* cubic Mo3Pd (space group Pm-3n): mBEEF formation energy 0.1 eV per atom
* Rb2Li4PSb (space group Pmm2): QSGW calculated band gap 2.0 eV
* trigonal Sc2Tl2SSe3 (space group P3m1): ωB97X calculated band gap 4.9 eV
* triclinic La7GaO12 (space group P1): DFT (PBEsol) formation energy -3.2 eV per atom